Within DFT (LDA), the FePdNi(1 0 0) surface (I4mm, no. 107) (6.5 Å thick layer) (remark: doubtful: it includes the strain energy of another functional's geometry) is found to have a surface energy of 2.56 J/m².

Within DFT-HSE06, the (11-20) surface of Ta3W3Mo (R3m) (4.5 Å film) (remark: doubtful: it includes the strain energy of another functional's geometry) is found to have a surface energy of 3.14 J/m².

Within DFT-r2SCAN, the (010) surface of Ba2Si (Pnma) (13.2 Å film) is found to have a surface energy of 0.53 J/m².

Within r²SCAN+rVV10, the La$_3$Ni$_3$Ge$_2$(0 1 0) surface (Cmcm, no. 63) (10.3 Å thick layer) is found to have a surface energy of 1.03 J/m².

Within DFT-r2SCAN, the ZrAu$_2$(1 1 0) surface (I4/mmm, no. 139) (12.5 Å thick layer) is found to have a surface energy of 1.17 J/m².

the SrLa$_2$Sn$_2$(1 0 0) surface (P4/mbm, no. 127) (9.0 Å thick layer) was studied in DFT-PBEsol, where its surface energy equals 0.99 J/m².

Within vdW-DF2, the (11-20) surface of FrScSe2 (P63/mmc) (8.0 Å film) (remark: doubtful: it includes the strain energy of another functional's geometry) is found to have a surface energy of 0.27 J/m².

Within DFT-PBEsol, the MgCuAs(11$\bar{2}$0) surface (P6$_3$mc, no. 186) (8.2 Å thick layer) is found to have a surface energy of 0.94 J/m².

the Pd$_5$Se(0 1 0) surface (C2/m, no. 12) (10.8 Å thick layer) was studied in WC (remark: doubtful: it includes the strain energy of another functional's geometry), where its surface energy equals 1.25 J/m².

the IrSi(1 0 0) surface (P2$_1$/c, no. 14) (8.4 Å thick layer) was studied in DFT-HSE06 (remark: doubtful: it includes the strain energy of another functional's geometry), where its surface energy equals 1.91 J/m².

Within vdW-DF2, the AuSbTe(1 1 0) surface (C2/c, no. 15) (4.2 Å thick layer) (remark: doubtful: it includes the strain energy of another functional's geometry) is found to have a surface energy of 0.16 J/m².

Within EAM (force field), the PtAu$_3$(1 0 0) surface (I4/mmm, no. 139) (10.3 Å thick layer) is found to have a surface energy of 0.67 J/m².

the V$_4$WRu(1 0 0) surface (Cmmm, no. 65) (4.2 Å thick layer) was studied in MACE-MPA-0 (machine-learned potential), where its surface energy equals 2.45 J/m².

the YFe$_6$Si$_6$(10$\bar{1}$1) surface (P6/mmm, no. 191) (7.4 Å thick layer) was studied in PET-OMat-S (machine-learned potential), where its surface energy equals 1.88 J/m².

the Ca$_2$ScO$_3$(0 0 1) surface (Immm, no. 71) (19.7 Å thick layer) was studied in DFT-PBEsol, where its surface energy equals 0.90 J/m².

Within SevenNet-0 (machine-learned potential), the AgCu$_2$Al(1 1 0) surface (P4mm, no. 99) (6.5 Å thick layer) is found to have a surface energy of 0.99 J/m².